Compound & Space group & Method & Splitting of the top two valence bands [eV] \\
\hline
BaSr2F6 & I4/mmm & r²SCAN & 0.00 \\
RbKGeI4 & #107 & r2SCAN+rVV10 & 1.07 \\
delta-GaSe & #186 & r2SCAN+rVV10 & 0.35 \\
Ba3SnTeS4 & #63 & r2SCAN+rVV10 & 0.00 \\
HgGaAlTe2Se2 & #5 & r2SCAN+rVV10 & 0.13 \\
LiNbAs2O7 & #1 & r²SCAN & 0.62 \\
BaPbBr2F2 & #99 & r²SCAN & 0.15 \\
RbTbSeS & R3m & r2SCAN+rVV10 & 0.00 \\
CsCl-type TlCl & - & r2SCAN+rVV10 & 1.23 \\
Tl2CaMgCl6 & #12 & r2SCAN+rVV10 & 0.00 \\
FrPt2S3 & #166 & r2SCAN+rVV10 & 0.07 \\
IrBiAs & #14 & r²SCAN & 0.31 \\
Ba6AsP3 & #146 & r2SCAN+rVV10 & 0.00 \\
Rb2LaNb2O7Cl & #123 & r²SCAN & 0.00 \\
GaP3O9 & #14 & r²SCAN & 0.00 \\
FrRbAt2 & #166 & r2SCAN+rVV10 & 0.00 \\
CdC6O4Cl2·3H2O & #15 & r2SCAN+rVV10 & 0.00 \\
TlLaBr & #164 & r2SCAN+rVV10 & 0.20 \\
RbZnP3O9 & #155 & r²SCAN & 0.00 \\
Tl2BaCeCl8 & Pmmm & r2SCAN+rVV10 & 0.28 \\
AgAl2O2(AsO4) & #15 & r²SCAN & 0.00 \\
CuAl5Se8 & P-42m & r²SCAN & 0.00 \\
ZrOF2 & #52 & r²SCAN & 0.00 \\
HfO2 & #12 & r²SCAN & 0.03 \\
In3Ta3O6(BO3)2 & #189 & r²SCAN & 0.41 \\
α-CsB5O8 & - & r²SCAN & 0.00 \\
SrCaZnSbAs & #36 & r2SCAN+rVV10 & 0.01 \\
CaZnF4 & #14 & r²SCAN & 0.00 \\
RbTl2InCl4 & P2/m & r2SCAN+rVV10 & 1.38 \\
sulvanite Cu3NbS4 & - & r²SCAN & 0.00 \\
Li4BaAs2 & #166 & r²SCAN & 0.00 \\
PbIn2I8 & #12 & r2SCAN+rVV10 & 0.00 \\